Within r²SCAN+rVV10, the reaction O-H* + TaCl5 → O-TaCl4* + HCl (first ligand exchange) on hydroxylated (-111) surface of monoclinic ZrO2, bearing 4.5 bridging OH groups per square nanometre (1.33 nm² supercell) is found to have a ΔZPE of reaction (separated reactants → separated products) of -0.13 eV.
An O atom (bonded to C, and to Al of the surface) of intact adsorbed acetic acid on clean amorphous Al2O3 (surface concentration Γ = 0.90 nm⁻²) was studied in PBEsol ΔSCF on r²SCAN+rVV10 geometries (remark: one small patch, and a learned potential made the glass; at best metastable, as a reacted form is lower), where its O 1s binding energy (referenced to the vacuum level of the adsorbate-free surface, calibrated to one measured line) equals 539.36 eV and its O 1s chemical shift referenced to the substrate's own O 1s line equals 2.47 eV.
A Zn atom (bonded to 4 O at 1.90 to 2.03 Å) (the 3rd highest in coupling of 4 such) in amorphous In-Zn oxide (In:Zn = 1:3) (defect-free, quenched sample 5) was studied in r²SCAN with semicore states (remark: such values missed their lab check; a learned potential made the glass; the sign means little, as η is near 1), where its ⁶⁷Zn quadrupole coupling constant (C_Q) equals 22.9 MHz.
An ordered monolayer of the phosphonic acid C12H24F3O3P (R-PO(OH)2 → RPO3H* + ½ H2, R = 12,12,12-trifluorododecyl) on clean NiAl(110) (molecules packed at 4.33 per nm², 1 to a cell) was studied in r²SCAN+rVV10 on rev-vdW-DF2 geometries (remark: this kind of calculation missed its lab check; such changes were mostly too negative), where its ΔWF upon coating equals -0.29 eV.
Within r²SCAN on r²SCAN+rVV10 geometries, a C atom (in C8H21N2Si; bonded to 2 H, N and C; one of 4 alike) of reacted SiH2(NEt2)2 (split into C8H21N2Si (on O) and H (on Mo)) on Mo(110) with half a monolayer of O adsorbed at three-fold hollows in a (2×1) pattern (surface concentration Γ = 0.55 nm⁻²) (remark: other products may be lower) is found to have a Q_Bader of C (ground state) of 0.37 e, a net Bader charge of the core-ionized carbon atom, core-hole charge included of -0.73 e, a gain in QTAIM electron population of the adsorbate due to the core hole (exaggerates the charge transfer) of 0.23 and a CLS_max − CLS_min for C 1s over like atoms (initial state) of 0.35 eV.
Within DD-PBE0, interstitial O in amorphous Ga2O3 (at a site where it rests at charge 0 as a peroxide ion, with O bonded to Ga at 1.93 Å, Ga at 1.95 Å, and O bonded to Ga at 1.93 Å) (remark: a learned potential made the glass; not checked against measurements, and a related check on crystals missed; one site in one model; includes a lasting rearrangement of the glass) is found to have a charge-state transition level (0/2-) under the CBM of 2.17 eV and a charge-state transition level (0/2-) referenced to the VBM of 2.80 eV.
A Zn atom (bonded to 4 O; 2.05 Å from the defect) at an O vacancy (charge +2; the missing O was bonded to 1 Ga and 3 Zn; nearest metals Zn at 2.0 Å, Zn at 2.0 Å, Ga at 2.2 Å, Zn at 2.8 Å and Ga at 3.0 Å) in amorphous multicomponent oxide with In, Ga and Zn cations in a mole ratio of 1:3:6 was studied in HSE06 on r²SCAN geometries (remark: such values missed their lab check; a learned potential made the glass; includes a lasting rearrangement of the glass; the sign means little, as η is near 1), where its ⁶⁷Zn quadrupole coupling constant (C_Q) equals -18.3 MHz.
Within DD-RSH-CAM, a substitutional H impurity at the N site in InAl7N8 (indium aluminum nitride) [Cm, no. 8] (ordered alloy, 4b site with 3 Al and 1 In nearest neighbors at an average distance of 1.92 Å) (remark: a charge may not be stable; a further charge may be stable) is found to have a lowest stable charge state of -1 e.
Within PBEsol, C in an interstitial position in cubic BAs [F-43m, no. 216] (in the lowest-energy configuration along its migration path) (remark: not checked against measurements) is found to have a relaxation volume in charge state 0 of 11.9 Å^3.
Within harmonic transition-state theory on optB88-vdW//rev-vdW-DF2, Si3H8* → SiH3SiH2SiH2* + H* on the Si-terminated NbSi2(10-12) surface with 7.8 CH3/nm² preadsorbed (supercell area of 1.53 nm²) (remark: the same calculation in rev-vdW-DF2 missed its lab check on clean surfaces' barriers; the surface itself rearranges; it may split as it lands; may include a further rebuilding of the surface; getting through the layer probably has a higher barrier) is found to have a log10(k1/s⁻¹), forward step, T = 200 °C of 8.9, a log10(k1/s⁻¹), forward step, T = 300 °C of 9.3 and a log10(k1/s⁻¹), forward step, T = 400 °C of 9.5.
Within r²SCAN ΔSCF on HSE06 geometries, an N atom (bonded to 1 Si at 1.77 Å and 3 Ga at 1.98 to 2.04 Å; bonded to the added Si; 1.4 Å into the GaN from the interface at the Ga face (0001) of GaN) at a Ga dangling bond (backed by three N) with Si in place of the Ga (charge +1; spin moment 1 μB; 0.8 Å into the GaN from the interface at the Ga face (0001) of GaN) in a stack of GaN with SiO2 films on its polar faces (remark: atoms' shifts narrowly missed their lab check; one small model of the interface; the mean of any spin-split line) is found to have a shift in the nitrogen 1s core-electron binding energy from its mean inside the pristine GaN of 0.64 eV.
CH3Cl(ads) → CH3(ads) + Cl(ads) on RuAl(110) with mixed Al/Ru termination was studied in optB88-vdW//rev-vdW-DF2 (remark: not checked against measurements), where its surface reaction energy ΔE, each adsorbate in its own cell equals -1.23 eV.